We ran HSE06+BSE on CsIF6 (R-3) and found that its binding energy of the first direct exciton is 2.505 eV, its optical gap (lowest bright exciton) is 2.929 eV, its threshold energy for strong absorption (10 per micrometer) is 2.817 eV, its reflectivity at 589 nm is 6.760 % and its refractive index at a wavelength of 589 nm is 1.703. We ran r2SCAN+rVV10 on SnTaZrS6 (Cm) and found that its lattice constant a is 19.03 angstrom, its lattice constant b is 3.561 angstrom, its c-axis length is 5.855 angstrom, its ρ_calc is 4.881 g cm⁻³, its average distance from each atom to its closest neighbor is 2.500 angstrom and its conventional-cell β is 90.51 °. When Cu6SbSn (P-6m2) is calculated with SevenNet-l3i5 (machine-learned potential), the volume per atom is 14.6 Å3/atom. When AsS (C2/c) is calculated with rev-vdW-DF2, the shortest As nearest-neighbor distance is 2.271 angstrom. When Cu3Ni6Ru4Co2 (C2/m) (-2.25% [010] uniaxial strain) is calculated with PET-OMat-S (machine-learned potential), the strain energy is 5.267 meV/atom and the uniaxial stress (tension positive) is -6.565 GPa. When MnV11 (Immm) is calculated with GGA-PBEsol, the N(E) within ~0.4 eV of EF is 1.417 states/eV per atom, the Hill-averaged shear modulus GH is 41.20 GPa, the Young's modulus E in the Hill approximation is 115.9 GPa, the Voigt-Reuss-Hill Poisson ratio ν_VRH is 0.406, the longitudinal wave speed cL in a polycrystal is 6.232 km/s and the speed of sound (shear waves, polycrystal) is 2.475 km/s. We ran MACE-MPA-0 (machine-learned potential) on layered perovskite MoSr2O4 (I4/mmm) (+2.4% shear, axes [110] and [001]) and found that its strain energy is 1.225 meV/atom and its shear component of the stress tensor is 1.108 GPa. We ran GLLB-SC on N2O (Pnma) (remark: doubtful: the result may have an error that comes from the set-up or the analysis) and found that its electron band mass is 4.65 m_0. We ran LDA on Zn2CaO3 (P3m1) (under 6 GPa) (remark: doubtful) and found that its harmonic average of the effective mass of holes over crystal directions is 1.156 m_0. We ran r²SCAN on Ba2CuFeO3S (P4/nmm) and found that its net spin moment is 0.61 Bohr magnetons per atom. We ran MS1 on UPd2Si2 (I4/mmm) (+3.6% biaxial strain in the (001) plane) (remark: doubtful: the cells may be in different spin or electronic states, so their differences needn't come from the stated change) and found that its N(E) within ~0.4 eV of EF is 0.800 states/eV per atom, its highest spin magnetic moment among all atomic sites is 2.175 Bohr magnetons, its strain energy is -2.032 meV/atom and its average in-plane stress (σxx + σyy)/2 (tensile > 0) is 0.446 GPa. Experiment gives unstrained UPd2Si2 (ThCr2Si2 type, I4/mmm) an ordered moment of 2 μB (for U). We ran r2SCAN+D3(BJ) on C18H8N4Te2 (C2/m) (+1% (001) biaxial strain) and found that its lattice constant a is 11.14 angstrom, its lattice constant b is 19.12 angstrom, its c-axis length is 3.337 angstrom, its ρ_calc is 2.523 g cm⁻³, its average distance from each atom to its closest neighbor is 1.273 angstrom and its minimum distance from N to its nearest neighbors is 1.303 angstrom. We ran PET-OMAD-S (machine-learned potential) on BaAg2SiSe2Te2 (Fmm2) and found that its lowest Γ-point phonon frequency excluding acoustic modes (imaginary reported as negative) is -36.68 cm⁻¹. We ran r²SCAN on Mn4Si7 (P-4c2) (-0.8% [001] uniaxial strain) and found that its calculated band gap is 1.01 eV. In experiments on unstrained Mn4Si7 (P-4c2), the band gap is 0.6 eV (from intrinsic conduction above 500 C, compositions MnSi1.73 to MnSi1.75). We ran PET-OMAD-S (machine-learned potential) on Hg2Au2Ca3Sb4 (P-3m1) and found that its volume per atom is 26.0 Å3/atom. We ran HSE on CrLiCs2F6 (P-3m1) and found that its net spin moment is 0.30 Bohr magnetons per atom.